{"compound": "SnGe3", "space_group": "R-3m", "system": "+3% uniaxial strain along [11-20], other dimensions held", "method": "r²SCAN", "mean density of states in a window of roughly ±0.2 eV centred on EF [states/eV per atom]": 0.043, "E(ε) − E(0) [meV/atom]": 8.247, "uniaxial stress σ (positive in tension) [GPa]": 3.300}
{"compound": "BaZnGa", "space_group": "Imm2", "method": "r²SCAN", "mean density of states in a window of roughly ±0.2 eV centred on EF [states/eV per atom]": 0.495, "directionally averaged bare plasma frequency [eV]": 2.524, "orientation-averaged ρλ product [10⁻¹⁶ Ω m²]": 36.15}
{"compound": "rhombohedral ZnVN2", "space_group": "R-3m", "system": "lattice fixed to that of MgVN2", "method": "GGA-PBEsol", "mean density of states in a window of roughly ±0.2 eV centred on EF [states/eV per atom]": 0.626, "average electron speed at the Fermi level [10⁵ m/s]": 2.761, "directionally averaged bare plasma frequency [eV]": 4.170, "Drude plasma frequency for light polarized in the basal plane [eV]": 4.984, "intraband plasma frequency ωp (E ∥ c) [eV]": 1.579, "orientation-averaged ρλ product [10⁻¹⁶ Ω m²]": 9.069}
{"compound": "tetragonal TaCu2Al3", "space_group": "P4mm", "method": "LDA", "mean density of states in a window of roughly ±0.2 eV centred on EF [states/eV per atom]": 0.463}
{"compound": "hexagonal ZrNiCuAl", "space_group": "P-6m2", "method": "GGA-PBEsol", "mean density of states in a window of roughly ±0.2 eV centred on EF [states/eV per atom]": 0.624, "VRH shear modulus G [GPa]": 70.06, "Hill-averaged Young's modulus [GPa]": 182.0, "elastic constant C11 [GPa]": 257.7, "elastic constant C12 [GPa]": 105.2, "elastic constant C13 [GPa]": 94.43}
{"compound": "monoclinic Ta2Nb2Pt", "space_group": "Cm", "system": "uniaxial strain ∥ [010]: +3.6%", "method": "r2SCAN+SOC", "mean density of states in a window of roughly ±0.2 eV centred on EF [states/eV per atom]": 0.757}
{"compound": "CuPt", "space_group": "P4/mmm", "method": "r²SCAN", "mean density of states in a window of roughly ±0.2 eV centred on EF [states/eV per atom]": 0.928, "average electron speed at the Fermi level [10⁵ m/s]": 4.101}
{"compound": "orthorhombic SrAgZn2Ga", "space_group": "Imm2", "method": "HISS", "mean density of states in a window of roughly ±0.2 eV centred on EF [states/eV per atom]": 0.326}